First-principles data

We ran r²SCAN+rVV10 on an F atom (bonded to S; one of 3 alike) of intact adsorbed SF4 on clean (010) face of orthorhombic NiSi (Pnma, shortest axis b) (coverage 0.89 per nm²) (remark: the thin slab distorts; the surface is metastable, as it has a lower form; at best metastable, as a reacted form is lower) and found that its interatomic distance between bonded F and S atoms is 1.63 angstrom and its height h above the top non-H atom of the adsorbate-free slab is 3.0 angstrom.
When an F atom (in F3S; bonded to S) of reacted SF4 (split into F3S (on Hf and O) and F (on Hf)) on bare monoclinic-phase HfO2 (-111) substrate (coverage 0.76 per nm²) is calculated with r²SCAN+rVV10 (remark: other products may be lower), the interatomic distance between bonded F and S atoms is 1.56 angstrom and the height h above the top non-H atom of the adsorbate-free slab is 2.2 angstrom.